Calculated properties

r2SCAN+rVV10 run on trigonal iridium ditelluride finished: magnetization M = 0.00 μB/atom
r2SCAN meta-GGA run on Ba4Mn2TaSbO11F [Cmc21] finished: magnetization M = 0.00 μB/atom
r2SCAN+U+rVV10 run on CoSb2S2O4F12 [P-1] (remark: the magnetic order is undecided) finished: magnetization M = 0.14 μB/atom
r2SCAN+rVV10 run on MoSe [C2/m] finished: magnetization M = 0.00 μB/atom
r2SCAN+rVV10 run on Mg2SnPBr3 [P21/m] finished: magnetization M = 0.00 μB/atom
r2SCAN+rVV10 run on Li3In3Sn5 [P63mc] finished: magnetization M = 0.00 μB/atom
r2SCAN meta-GGA run on Ga2TiO2 [P2/m] (remark: the magnetic order is undecided) finished: magnetization M = 0.03 μB/atom
r2SCAN meta-GGA run on Ni2Pd3Au [P4mm] (remark: the magnetic order is undecided) finished: magnetization M = 0.00 μB/atom